DFT results

| formula | symmetry | system | theory | remark | substitution energy [eV] |
|---|---|---|---|---|---|
| Zn3Mg4 | R-3 | substitutional Li impurity at the Mg site (Li_Mg) (next to 8 Mg and 6 Zn), 1 in 16 | DFT-PBEsol | - | -0.45 |
| MoNbZrN3 | P-3m1 | substitutional In impurity at the Mo site (In_Mo), 1 in 8 | DFT-PBEsol | - | 2.70 |
| Ba2Pd4SbBi3 | C222 | substitutional Si impurity at the Bi site (Si_Bi) (4-fold site), 1 in 9 | r²SCAN+SOC | doubtful: it includes the strain energy of another functional's geometry | -0.22 |
| MoWMg2O6 | R3 | substitutional Sb impurity at the Mg site (Sb_Mg) (site 1 of 2), 1 in 8 | DFT-r2SCAN | - | 6.27 |
| OsYRa2O6 | Fm-3m | substitutional S impurity at the O site (S_O), 1 in 18 | DFT-HSE06 | not the ground state; doubtful: it includes the strain energy of another functional's geometry | 3.35 |
| Nb4TaSe2S2 | C2/m | substitutional Br impurity at the S site (Br_S), 1 in 6 | DFT-HSE06 | - | 2.34 |
| TiTaNiAu | P4mm | Cu substituting for Ni, 1 in 8 | MACE-MPA-0 (machine-learned potential) | - | 0.74 |
| Co3Si2 | P-3m1 | substitutional Al impurity at the Si site (Al_Si), 1 in 12 | mBEEF | doubtful: it includes the strain energy of another functional's geometry | 0.74 |